DFT-r2SCAN gives interstitial H near the interface of SiO2 on relaxed Si0.25Ge0.75(001) (in the Si₀.₂₅Ge₀.₇₅, 8.7 Å from interface 1, relaxed at charge +1 with bonds to 1 Ge + 1 Si and at charge -1 with bonds to 1 Si) (remark: one site in one model; a metastable level in HSE06; its depth differs with its charge; the same calculation in HSE06 missed its lab check) a transition level above valence band of Si0.25Ge0.75 (+1/0) of 0.39 eV and a transition level above valence band of Si0.25Ge0.75 (0/-1) of 0.09 eV.